With DFT (PBEsol), we obtain for Mo3WZr2N6 (P312) a volume per atom of 10.5 Å^3/atom.
Calculations on CuV2O6 (P-1) (+1% uniaxial strain along [001]) with r2SCAN meta-GGA yield a net magnetic moment μ of 0.11 Bohr magnetons per atom.